We ran vdW-DF-C09 on KNa₂YBr₃Cl₃ [P1, No. 1] (remark: doubtful) and found that its electron band mass is 4.12 m₀.

We ran PBEsol+DMFT on In substituting for Tl (site 2 of 2) in NaTl3Cu4Te2O12 [C2/m] (1 in 6) (remark: not the ground state) and found that its largest long-lived d-shell local moment in the paramagnetic state is 0.901 Bohr magnetons and its maximum instantaneous local moment of a d shell is 0.962 Bohr magnetons.

When CuHg₂BS₄ [I-4, No. 82] is calculated with SCAN+rVV10, the theoretical energy band gap is 0.36 eV.

We ran hybrid DFT (HSE06) on Ti substituting for Sc in RbScGeBr6 [P312] (1 in 6) (remark: doubtful: it includes the strain energy of another functional's geometry) and found that its substitutional energy is 1.85 eV.